DFT results

zinc blende GaAs, vacant gallium site, charge 0, spin 3/2, about C3v symmetry, nucleus: As with 3 Ga at 2.45 to 2.46 Å, 3.85 Å from the atom with the most spin, mean of 3 alike / r²SCAN on HSE06 geometries (remark: the isotropic part lacks core polarization; in a test radical the isotropic part was over 25% off the all-electron value) / isotropic part of the ⁷⁵As hyperfine interaction: 125 MHz / b(⁷⁵As) (anisotropic hf term, A∥ = a + 2b): 38.3 MHz
α-quartz SiO2 in P3221, As on Si's site next to Ge on Si's site, charge 0, spin 1/2, about C1 symmetry, nucleus: As with 4 O at 1.73 to 1.86 Å, part of the defect and with the most spin / DD-PBE0 on HSE06 geometries (remark: this charge is never the stable one; the isotropic part lacks core polarization) / isotropic part of the ⁷⁵As hyperfine interaction: 3972 MHz / b(⁷⁵As) (anisotropic hf term, A∥ = a + 2b): 91.0 MHz